Crystal & Space group & System & Method & Result \\
\hline
PtSTe & P-3m1, trigonal & neutral Pt-site vacancy (VPt) (next to 6 Te), 24-atom supercell & r2SCAN+D3(BJ) & density of states within about 0.4 eV of the Fermi level 0.235 states/eV per atom \\
NbMn2Al & Fm-3m, cubic & neutral Nb-site vacancy (VNb), 32-atom supercell & PBEsol & density of states within about 0.4 eV of the Fermi level 0.760 states/eV per atom; spin polarisation near the Fermi level -58.69 %; net spin moment of the cell 21.04 μB; largest spin moment on one atom 2.087 μB \\
A15 trimolybdenum silicide & Pm-3n, cubic & - & PBEsol & density of states within about 0.4 eV of the Fermi level 0.449 states/eV per atom \\
NbWMo2S8 & Pmm2, orthorhombic & Sb dopant on a Mo site (SbMo) (site 1 of 2), on 1 of 4 sublattice sites & revPBE & density of states within about 0.4 eV of the Fermi level 0.205 states/eV per atom \\
Hf4ZrNbN6 & P3m1, trigonal & - & SCAN & density of states within about 0.4 eV of the Fermi level 0.308 states/eV per atom \\
tungsten mononitride & P6_3mc, hexagonal & O dopant on a N site (ON), on 1 of 18 sublattice sites & r2SCAN & density of states within about 0.4 eV of the Fermi level 0.608 states/eV per atom \\
ordered W0.6Mo0.4N & Cm, monoclinic & neutral W-site vacancy (VW) (site 3 of 3), 30-atom supercell & r2SCAN & density of states within about 0.4 eV of the Fermi level 0.434 states/eV per atom \\
TaMoSe3Te & P3m1, trigonal & - & PBE+D3(BJ) & density of states within about 0.4 eV of the Fermi level 0.403 states/eV per atom \\